r2SCAN gives Ta2Ru3Pt2 (space group C2/m) an average Bader volume of Ta of 12.4 Å³, an average Bader volume of Ru of 15.0 Å³ and an average Bader volume of Pt of 17.9 Å³.